DFT results

r²SCAN predicts that an O atom (bonded to 1 In, 1 Ga and 2 Zn; 4.00 Å from the defect) at interstitial H (charge -1; as a hydroxyl; nearest metals Zn at 2.5 Å, Ga at 2.6 Å, Zn at 2.6 Å, Ga at 2.8 Å and In at 2.8 Å) in amorphous phase of InGaZnO4 (270 K/ps quench) (remark: not checked against measurements; a learned potential made the glass; it may ionize in a larger cell; metals trap two of the electrons, and in HSE06 such forms are almost never as stable as charge +1; without the cell's charged background, about 0.2 eV higher per unit of positive charge; with the core hole its sign may differ) has an O 1s XPS binding energy shift (initial-state approximation) referenced to the mean of all O sites in the defect-free film of 0.15 eV and an initial-state O 1s core-level shift (CLS) from the same atom's binding energy in the pristine structure of 0.26 eV.